Computed values

With PBE0-D3(BJ) on r2SCAN+rVV10 geometries, we obtain for the reaction Si-C + CH3OH → Si-OCH3 + H-C of one molecule with one Si-C bond in Si28B24N54C8H10 model of amorphous SiBCN with 8 at.% hydrogen (one 1.82 Å bond picked for low TS energy, with 3 N and 1 C on the attacked Si and 1 B and 2 Si on the leaving C, whose other bonds make 106° and 133° with the reacting bond) (remark: the glass is a bond-switching model; this glass's gap and easiest reactions may be those of defects; the attacked bond doesn't fully break) a calculated zone-center band gap of the transition-state supercell of 4.12 eV and a calculated cell bandgap at the Γ point after the reaction of 4.21 eV.
Calculations on the reaction P-O + CH3OH → P-OCH3 + H-O of one molecule with one P-O bond in borophosphosilicate glass (Si28B6P4O75, B:P:Si = 3:2:14) (one reaction site chosen for a low transition state: 1.56 Å bond, attacked P 4-fold coordinated by O, leaving O linked to 1 P and 1 Si at 147° from the bond) with PBE0-D3(BJ) on r2SCAN+rVV10 geometries (remark: the glass is a bond-switching model; the highest of 2 saddles; the H passes by way of another atom; a higher saddle may lie on the way) yield a calculated zone-center band gap of the transition-state supercell of 6.89 eV.